[TM] SnHg3S4 [P-43m]: electron effective mass = 0.30 electron masses
[PBEsol] rhombohedral Fe1 La2 Na1 O6 [R-3, #148]: electron effective mass = 1.39 electron masses
[MS-PBEl] tetragonal Ba4 Bi1 I1 Te2 [I4/mmm, #139]: electron effective mass = 0.37 electron masses
[r²SCAN] orthorhombic Ba1 Mg1 Sr2 Te4 [Cmmm, #65]: electron effective mass = 0.39 electron masses